DFT results

Compound; System; Functional; ΔS(298 K, 1 bar) relative to separated reactants [J/(mol K)]; Length of the extra rhodium-aluminum bond connecting the two reaction partners [Å]; Mayer bond index of the additional Rh–Al bond joining the two reactants; Length of the extra rhodium-carbon bond connecting the two reaction partners [Å]; Mayer bond index of the additional Rh–C bond joining the two reactants; net charge of the first reactant fragment from Hirshfeld population analysis [e]
product complex of the gas-phase ligand exchange Rh(acac)(cod) + Al(CH3)3 → Rh(CH3)(cod) + Al(acac)(CH3)2; "singlet; acac: acetylacetonate, cod: 1,5-cyclooctadiene"; ωB97X-D3(BJ); -206.2; 2.38; 0.57; 2.11; 0.74; 0.19